Simulation summary

We ran rev-vdW-DF2 on the (11-20) surface of CaHgBr2 (space group R-3m) (14.5 Å film) (remark: doubtful: the result may owe much to the strain of another method's geometry) and found that its electron affinity (EA) is 2.79 eV.
We ran PBEsol on CaYPd4Al2(11-20) surface (space group P-6m2) (8.6 Å slab) and found that its density of states within about 0.2 eV of the Fermi energy is 0.505 states/eV per atom.